ordered SrHf0.5Zr0.5O3 (I4/m, no. 87); MACE-MPA-0+D3(BJ) (machine-learned potential) (remark: doubtful: the cell and its end members may not have kept one structure); ΔE_mix vs. I4/mcm SrZrO3 and I4/mcm SrHfO3: 0.949 meV per atom